{"formula": "rhombohedral Al3KCs2F12", "sg": "R-3m", "xc": "r²SCAN", "average Bader charge of Cs [e]": 0.94, "average Bader charge of K [e]": 0.90, "average Bader charge of Al [e]": 2.64, "average Bader charge of F [e]": -0.89}
{"formula": "orthorhombic Mg3K2SiAs4", "sg": "C222", "xc": "r²SCAN+rVV10 shifted to the HSE06 gap", "na(589 nm)": 3.15, "refractive index at 589 nm for light polarized along b": 3.12, "index of refraction for c-polarized light (589 nm)": 3.13}